First-principles data

r²SCAN+D3(BJ) run on HfSSe (space group No. 12), two-dimensional crystal, 2-layer finished: mean distance to the nearest neighbour = 2.577 Å, height between the outermost atoms = 9.319 Å, mean spacing of the layers = 6.115 Å
PBEsol run on Rb2LiRhCl6(10-10) surface (space group No. 164), film thickness 11.9 Å finished: mean distance to the nearest neighbour = 2.547 Å, distance between the film's outermost nuclei = 9.825 Å, shortest distance between two atoms = 2.342 Å
PBEsol run on WC-type VN (space group P-6m2), (11-20) surface, 5.4 Å film finished: mean distance to the nearest neighbour = 1.942 Å, distance between the film's outermost nuclei = 3.854 Å, shortest distance between two atoms = 1.885 Å
PBE run on CoNiGeSi(100) surface (space group No. 4), film thickness 9.1 Å finished: mean distance to the nearest neighbour = 2.339 Å, distance between the film's outermost nuclei = 7.894 Å, shortest distance between two atoms = 2.289 Å
PBE run on PtCoO2 delafossite(11-20) surface, film thickness 8.6 Å finished: mean distance to the nearest neighbour = 1.912 Å, distance between the film's outermost nuclei = 7.109 Å, shortest distance between two atoms = 1.861 Å
PBEsol run on LaCoSi(100) surface (space group No. 129), film thickness 6.0 Å finished: mean distance to the nearest neighbour = 2.454 Å, distance between the film's outermost nuclei = 4.526 Å, shortest distance between two atoms = 2.247 Å
PBEsol run on ilmenite-type LiNbO3(0001) surface (space group No. 148), film thickness 4.7 Å finished: mean distance to the nearest neighbour = 1.898 Å, distance between the film's outermost nuclei = 3.103 Å, shortest distance between two atoms = 1.891 Å
PBE run on Nb2CN(11-20) surface (space group No. 156), film thickness 5.0 Å finished: mean distance to the nearest neighbour = 2.008 Å, distance between the film's outermost nuclei = 3.482 Å, shortest distance between two atoms = 1.993 Å